First-principles data

hexagonal CaAl2Si2 (No. 194)
functional: PBEsol
phonon-limited resistivity at 300 K: 24.2 μΩ cm

rhombohedral SrYAl3Ga (No. 160)
functional: vdW-DF2
energy of formation: -0.37 eV/atom

cubic HfMn4Zn (No. 216)
functional: PBEsol
highest zone-centre vibration of the computed cell: 353.8 cm⁻¹
Poisson's ratio (Hill average): 0.335
longitudinal speed of sound in a polycrystal: 5.696 km/s
transverse speed of sound in a polycrystal: 2.835 km/s
elastic Debye temperature: 407.7 K

HfWGe2Si2 (P4mm), on the lattice of NbWGe2Si2
functional: HSE06
computed band gap: 0.00 eV

orthorhombic Sc4CuAgGa6 (No. 42)
functional: BEEF-vdW
volume: 18.0 Å³/atom

tetragonal ScRuZn2 (No. 139)
functional: r2SCAN
density: 7.684 g/cm³
mean distance to the nearest neighbour: 2.694 Å
lattice constant a: 3.810 Å
lattice constant c: 8.242 Å
mean distance from the Sc site to its 12 nearest neighbours: 2.769 Å

trigonal SrAl2C2 (No. 164)
functional: sX-LDA
computed band gap: 0.70 eV

trigonal Mg4CdZnO6 (No. 164), uniaxial [0001] strain of -2.4%
functional: PET-OMat-S (machine-learned potential)
mean lattice thermal conductivity at 300 K: 7.753 W/(m K)
lattice thermal conductivity across the c axis at 300 K: 8.453 W/(m K)
lattice thermal conductivity along the c axis at 300 K: 6.354 W/(m K)
mean lattice thermal conductivity at 300 K with a single isotope of each element: 7.935 W/(m K)

Be2SSe (I-42d)
functional: PET-OMAD-S+D3(BJ) (machine-learned potential)
bulk modulus: 89 GPa

BeHgMg2Se4 (R3m), on the lattice of BeHgMg2S4
functional: HSE06
computed smallest direct gap: 2.106 eV

Lu2Si2O7 (C2/m), at 8 GPa
functional: PBEsol
static permittivity: 9.0

orthorhombic Cd4HgS4Te (No. 44), (001) biaxial strain, ε = -1%
functional: Stillinger-Weber (force field)
remark: without LO-TO splitting
top optical phonon: 377 cm-1

monoclinic Cd2Si2PSbAs2 (No. 5)
functional: r²SCAN+SOC
hole mass (harmonic mean over directions): 0.153 m_e
energy of mixing from Cd2Si2PAs3 and Cd2Si2PSb3 in the C2 structure: 9.236 meV/atom

AuSn2Sb (R3m)
functional: r2SCAN
computed band gap: 0.00 eV

chalcopyrite cadmium silicon phosphide, uniaxial [100] strain of +1.5%
functional: PET-OMAD-S (machine-learned potential)
volume: 21.0 Å³/atom

cubic HfNiCuIn (No. 216), (001) biaxial strain, ε = -1%
functional: optB86b-vdW
volume: 15.5 Å³/atom